Computed values

1. ZnSiN2 (R3m, rhombohedral): DFT (PBE) bulk modulus 168 GPa
2. Sb8Se6Te5S, sheet, +2% biaxial strain in its plane: DFT-LDA strain-induced change in total energy 4.079 meV per atom, mean normal membrane stress (tension positive) 1.466 N/m
3. rock-salt ZnO: PBE+D3(BJ) low-frequency dielectric constant 25.6; vs experiment: ZnO (wurtzite, P63mc): static permittivity = 8.5 (298 K)
4. InGaBi2 (P-4m2, tetragonal): DFT (PBEsol) (remark: doubtful) DOS within ~0.2 eV of EF 0.244 states/eV per atom